Computed values

According to PBE0-D3(BJ) on r2SCAN+rVV10 geometries, the reaction Si-H + H2O → Si-OH + H2 of one molecule with one Si-H bond in hydrogenated amorphous silicon nitride (SiN:H) with 20% H (modelled as Si44N62H26) (at one 1.48 Å bond picked as typical, with the attacked Si bonded to H at 1.48, N at 1.74, N at 1.75 and N at 1.78 Å, and the leaving H to 1 Si) (remark: not checked against measurements; the glass is a bond-switching model) has a pre-reaction complex (PRC) formation energy from the free gas molecule and the empty glass host of -0.66 eV.
At the PBE0-D3(BJ) on r2SCAN+rVV10 geometries level, the reaction Si-O + H2 → Si-H + H-O of one molecule with one Si-O bond in SiO<sub>2</sub> glass with six Si atoms per OH group (represented by Si<sub>36</sub>O<sub>75</sub>H<sub>6</sub>) (at one 1.63 Å bond picked for a low transition state, with the attacked Si bonded to 4 O, and the leaving O to 2 Si at an angle of 138° to the bond) (remark: not checked against measurements; the glass is a bond-switching model) shows a pre-reaction complex (PRC) formation energy from the free gas molecule and the empty glass host of -0.13 eV.
At the r2SCAN+rVV10 level, the reaction Si-CH3 + CH3OH → Si-OCH3 + CH4 of one molecule with one Si-CH3 bond in Si<sub>36</sub>N<sub>22</sub>C<sub>28</sub>H<sub>54</sub> model of a-SiCN:H at 39 at% H (at one 1.86 Å bond picked for a low transition state, with the attacked Si bonded to 2 N and 2 C, and the leaving C to 3 H and 1 Si at angles of 110°, 111° and 112° to the bond) (remark: not checked against measurements; the glass is a bond-switching model) shows a pre-reaction complex (PRC) formation energy from the free gas molecule and the empty glass host of -0.49 eV.
According to r2SCAN on r2SCAN+rVV10 geometries, the reaction Si-CH3 + HCl → Si-Cl + CH4 of one molecule with one Si-CH3 bond in a-SiC:H with 42 at.% H (modeled as Si<sub>40</sub>C<sub>44</sub>H<sub>60</sub>) (at one 1.89 Å bond picked as typical, with the attacked Si bonded to 4 C, and the leaving C to 3 H and 1 Si at angles of 111°, 111° and 112° to the bond) (remark: not checked against measurements; the glass is a bond-switching model) has a pre-reaction complex (PRC) formation energy from the free gas molecule and the empty glass host of 1.00 eV.
At the r2SCAN+rVV10 level, the reaction Si-N + H2 → Si-H + H-N of one molecule with one Si-N bond in H-containing amorphous SiOCN (11 at.% H, simulated as Si<sub>40</sub>O<sub>40</sub>N<sub>18</sub>C<sub>10</sub>H<sub>14</sub>) (at one 1.73 Å bond picked as typical, with the attacked Si bonded to 2 O, 1 N and 1 C, and the leaving N to 3 Si at angles of 116° and 118° to the bond) (remark: not checked against measurements; the glass is a bond-switching model) shows a pre-reaction complex (PRC) formation energy from the free gas molecule and the empty glass host of -0.13 eV.
At the rev-vdW-DF2 on r2SCAN+rVV10 geometries level, the reaction Si-N + H2 → Si-H + H-N of one molecule with one Si-N bond in amorphous SiBCN with 8% H (modelled as Si28B24N54C8H10) (at one 1.9 Å bond picked for a low product, with the attacked Si bonded to 3 N and 1 C, and the leaving N to 1 B and 2 Si at angles of 103° and 154° to the bond) (remark: not checked against measurements; the glass is a bond-switching model; other bonds change too; this glass's gap and easiest reactions may be those of defects) shows a pre-reaction complex (PRC) formation energy from the free gas molecule and the empty glass host of 1.47 eV.
At the rev-vdW-DF2 on r2SCAN+rVV10 geometries level, the reaction Si-H + H2O → Si-OH + H2 of one molecule with one Si-H bond in Si<sub>46</sub>N<sub>32</sub>C<sub>26</sub>H<sub>28</sub> model of a-SiCN:H at 21 at% H (at one 1.49 Å bond picked for a low transition state and for a low product, with the attacked Si bonded to 1 H and 3 N, and the leaving H to 1 Si) (remark: not checked against measurements; the glass is a bond-switching model; this glass's gap and easiest reactions may be those of defects) shows a pre-reaction complex (PRC) formation energy from the free gas molecule and the empty glass host of -0.65 eV.
At the r2SCAN on r2SCAN+rVV10 geometries level, the reaction Si-O + HBr → Si-Br + H-O of one molecule with one Si-O bond in porous carbon-doped oxide (SiCOH) with a methyl-to-silicon ratio of 2:3 (Si<sub>27</sub>C<sub>18</sub>O<sub>45</sub>H<sub>54</sub> supercell) (at one 1.61 Å bond picked as typical, with the attacked Si bonded to 4 O, and the leaving O to 2 Si at an angle of 143° to the bond) (remark: not checked against measurements; the glass is a bond-switching model) shows a pre-reaction complex (PRC) formation energy from the free gas molecule and the empty glass host of -0.18 eV.
At the PBE0-D3(BJ) on r2SCAN+rVV10 geometries level, the reaction P-O + H2 → P-H + H-O of one molecule with one P-O bond in phosphosilicate glass with one P to eight Si (modelled as Si32P4O74) (at one 1.55 Å bond picked as typical, with the attacked P bonded to 4 O, and the leaving O to 1 P and 1 Si at an angle of 145° to the bond) (remark: not checked against measurements; the glass is a bond-switching model) shows a pre-reaction complex (PRC) formation energy from the free gas molecule and the empty glass host of 0.17 eV.
According to rev-vdW-DF2 on r2SCAN+rVV10 geometries, the reaction Si-N + NH3 → Si-NH2 + H-N of one molecule with one Si-N bond in silicon-rich hydrogenated amorphous silicon nitride (SiN:H) with 13% H (modelled as Si52N56H16) (at one 1.75 Å bond picked as typical, with the attacked Si bonded to 4 N, and the leaving N to 3 Si at angles of 118° and 127° to the bond) (remark: not checked against measurements; the glass is a bond-switching model) has a pre-reaction complex (PRC) formation energy from the free gas molecule and the empty glass host of -0.55 eV.
According to r2SCAN+rVV10, the reaction B-O + HCl → B-Cl + H-O of one molecule with one B-O bond in Si<sub>28</sub>B<sub>6</sub>P<sub>4</sub>O<sub>75</sub> model of BPSG with three B and two P for every 14 Si (at one 1.36 Å bond picked as typical, with the attacked B bonded to 3 O, and the leaving O to 1 B and 1 Si at an angle of 137° to the bond) (remark: not checked against measurements; the glass is a bond-switching model) has a pre-reaction complex (PRC) formation energy from the free gas molecule and the empty glass host of -0.13 eV.
At the PBE0-D3(BJ) on r2SCAN+rVV10 geometries level, the reaction Si-C + NH3 → Si-NH2 + H-C of one molecule with one Si-C bond in silicon oxycarbide (amorphous, 9 at% C, 0 at% H, model formula Si<sub>42</sub>C<sub>10</sub>O<sub>64</sub>) (at one 2.05 Å bond picked for a low transition state, with the attacked Si bonded to 2 O and 2 C, and the leaving C to 4 Si at angles of 100°, 101° and 113° to the bond) (remark: not checked against measurements; the glass is a bond-switching model) shows a pre-reaction complex (PRC) formation energy from the free gas molecule and the empty glass host of -0.68 eV.
According to PBE0-D3(BJ) on r2SCAN+rVV10 geometries, the reaction Si-CH3 + H2 → Si-H + CH4 of one molecule with one Si-CH3 bond in amorphous carbon-doped silicon oxide (SiCOH) with a methyl/Si molar ratio of unity (represented by Si<sub>22</sub>C<sub>22</sub>O<sub>33</sub>H<sub>66</sub>) (at one 1.84 Å bond picked as typical, with the attacked Si bonded to 3 O and 1 C, and the leaving C to 3 H and 1 Si at angles of 111°, 111° and 111° to the bond) (remark: not checked against measurements; the glass is a bond-switching model) has a pre-reaction complex (PRC) formation energy from the free gas molecule and the empty glass host of -0.12 eV.
At the r2SCAN on r2SCAN+rVV10 geometries level, the reaction Ti-O + H2 → Ti-H + H-O of one molecule with one Ti-O bond in amorphous TiO2 (at one 1.92 Å bond picked as typical, with the attacked Ti bonded to 6 O, and the leaving O to 3 Ti at angles of 97° and 155° to the bond) (remark: not checked against measurements; a learned potential made the glass; other bonds change too; the search is unsure in glasses with a metal) shows a pre-reaction complex (PRC) formation energy from the free gas molecule and the empty glass host of 0.81 eV.
At the PBE0-D3(BJ) on r2SCAN+rVV10 geometries level, the reaction Si-O + H2O → Si-OH + H-O of one molecule with one Si-O bond in fluorosilicate glass (SiOF) with 7% F (modelled as Si36F8O68) (at one 1.62 Å bond picked as typical, with the attacked Si bonded to 4 O, and the leaving O to 2 Si at an angle of 150° to the bond) (remark: not checked against measurements; the glass is a bond-switching model) shows a pre-reaction complex (PRC) formation energy from the free gas molecule and the empty glass host of -0.38 eV.
At the r2SCAN+rVV10 level, the reaction Zr-O + H2O → Zr-OH + H-O of one molecule with one Zr-O bond in amorphous ZrSiO4 (at one 2.02 Å bond picked for a low product, with the attacked Zr bonded to 6 O, and the leaving O to 3 Zr at angles of 92° and 159° to the bond) (remark: not checked against measurements; a learned potential made the glass; other bonds change too; the search is unsure in glasses with a metal) shows a pre-reaction complex (PRC) formation energy from the free gas molecule and the empty glass host of -1.15 eV.